{"formula": "manganese iridium nitride Mn2IrN", "sg": "P-6m2, hexagonal", "case": "Zn-on-Mn substitution (Zn_{Mn}), 1 in 18", "xc": "r2SCAN+rVV10", "remark": "doubtful: it includes the strain energy of another functional's geometry", "substitution energy [eV]": -2.0}
{"formula": "intermetallic SrAgCu", "sg": "I-4m2, tetragonal", "xc": "PET-MAD-S 1.6 (machine-learned potential)", "shear modulus (VRH average) [GPa]": 17.76, "isotropic Young's modulus in the Voigt–Reuss–Hill (VRH) scheme [GPa]": 47.50, "elastic stiffness c11 [GPa]": 65.57, "elastic stiffness c12 [GPa]": 33.80, "elastic stiffness c13 [GPa]": 40.56, "elastic stiffness c33 [GPa]": 82.97}
{"formula": "ordered Pb2GeTe0.5Se2.5", "sg": "C2/m, monoclinic", "xc": "r2SCAN0", "remark": "doubtful: it includes the strain energy of another functional's geometry", "ΔE_mix vs. Immm Pb2GeTe3 and Immm Pb2GeSe3 [meV atom⁻¹]": 3.653}
{"formula": "intermetallic Ti5In3", "sg": "P6_3/mcm, hexagonal", "case": "neutral vacant Ti site (Va_{Ti}) (8-fold site), 32-atom cell, In-rich", "xc": "DFT-r2SCAN", "defect formation energy [eV]": 1.5}